Formula; Space group; System; Functional; Ionization potential [eV]
(001) triclinic CaAsO3 surface; P-1; top layer AsO2, then As, from the bulk band edges; r²SCAN; 7.0
(0001) rhombohedral Bi6MnSe10 surface; R-3m; top layer Se, then Bi, Se, Bi, Se, Se, Bi and Se, from the bulk band edges; r2SCAN+rVV10; 5.6